Calculated properties

- SrPd2Pb2 (#129): SCAN+rVV10 average volume per atom 24.4 Å³ per atom
- BaSr2Hg4 (Immm): DFT (r2SCAN) average volume per atom 33.0 Å³ per atom